Computed values

DFT (r2SCAN) gives an O atom (bonded to 1 In, 1 Ga and 2 Zn; 2.82 Å from the defect) at an O vacancy with one H 3.6 Å away (charge -1; as H on metal; the missing O was bonded to 2 In, 1 Ga and 1 Zn; the metals nearest to the vacant site are Zn at 1.8 Å, In at 1.8 Å, Zn at 2.5 Å, In at 2.7 Å and In at 3.5 Å) in a-In–Ga–Zn–O with cation ratio In:Ga:Zn = 4:1:1 (remark: such values missed their lab check; a learned potential made the glass; it may ionize in a larger cell; metals trap two of the electrons, and in HSE06 such forms are almost never as stable as charge +1) a ¹⁷O quadrupole coupling C_Q (eQV_zz/h) of 3.52 MHz and a ηQ of 0.16.

LAK on r²SCAN geometries gives an O atom (bonded to 4 In; 3.95 Å from the defect) at an O vacancy (charge 0; the missing O was bonded to 2 In and 1 Zn; nearest metals In at 1.5 Å, In at 1.9 Å, Zn at 2.1 Å, Zn at 3.6 Å and In at 3.6 Å) in amorphous InZnO_x (In/Zn = 2/1) (remark: such values missed their lab check; a learned potential made the glass; includes a lasting rearrangement of the glass) a ¹⁷O quadrupole coupling C_Q (eQV_zz/h) of 2.48 MHz.

LAK on r²SCAN geometries gives an O atom (bonded to 3 Zn; 3.54 Å from the defect) at an O vacancy holding one H (charge +1; as H on metal; the missing O was bonded to 1 Ga and 2 Zn; nearest metals Ga at 1.8 Å, Zn at 1.9 Å, Zn at 2.4 Å, Zn at 3.3 Å and Zn at 3.4 Å) in amorphous GaZnO_x (Ga/Zn = 1/2) (remark: such values missed their lab check; a learned potential made the glass) a ¹⁷O quadrupole coupling C_Q (eQV_zz/h) of 4.15 MHz.

DFT (r2SCAN) gives an O atom (bonded to 1 Ga and 3 Zn; 3.19 Å from the defect) at an O vacancy (charge 0; the missing O was bonded to 1 Ga and 3 Zn; nearest metals Zn at 1.4 Å, Zn at 1.8 Å, Zn at 1.9 Å, Ga at 3.0 Å and Zn at 3.4 Å) in amorphous Ga-Zn oxide (Ga:Zn = 1:5) (remark: such values missed their lab check; a learned potential made the glass; includes a lasting rearrangement of the glass) a ¹⁷O quadrupole coupling C_Q (eQV_zz/h) of 2.11 MHz and a ηQ of 0.38.

LAK on r²SCAN geometries predicts that an O atom (bonded to 4 In at 2.08 to 2.29 Å) in amorphous In-Zn oxide (In:Zn = 5:1) (defect-free, quenched sample 7) (remark: such values missed their lab check; a learned potential made the glass) has a ¹⁷O quadrupole coupling C_Q (eQV_zz/h) of 1.86 MHz.

HSE06 on r²SCAN geometries predicts that an O atom (bonded to 2 Ga and 2 Zn; 2.72 Å from the defect) at an O vacancy (charge 0; the missing O was bonded to 2 Ga and 1 Zn; nearest metals Ga at 1.5 Å, Ga at 1.5 Å, Zn at 2.3 Å, Ga at 2.9 Å and Ga at 3.3 Å) in amorphous GaZnO_x (Ga/Zn = 2/1) (remark: such values missed their lab check; a learned potential made the glass) has a ¹⁷O quadrupole coupling C_Q (eQV_zz/h) of 3.78 MHz.

DFT (r2SCAN) predicts that an O atom (bonded to 1 In and 2 Ga; 3.34 Å from the defect) at an O vacancy (charge 0; the missing O was bonded to 3 Ga; nearest metals Ga at 1.6 Å, Ga at 1.7 Å, Ga at 2.3 Å, Ga at 2.9 Å and Ga at 3.1 Å) in amorphous In-Ga oxide (In:Ga = 1:2) (remark: such values missed their lab check; a learned potential made the glass) has a ¹⁷O quadrupole coupling C_Q (eQV_zz/h) of 5.50 MHz and a ηQ of 0.53.

r²SCAN with semicore states gives an O atom (bonded to 2 In and 2 Zn at 2.02 to 2.24 Å) in amorphous InZnO_x (In/Zn = 1/3) (pristine, quenched model 6) (remark: such values missed their lab check; a learned potential made the glass) a ¹⁷O quadrupole coupling C_Q (eQV_zz/h) of 1.97 MHz.